Computed values

| Crystal | Case | Functional | Enthalpy referenced to the diamond-type (A4) structure [meV atom⁻¹] |
|---|---|---|---|
| BC8 germanium | at 8 GPa | CHGNet 0.3.0 (machine-learned potential) | -95.07 |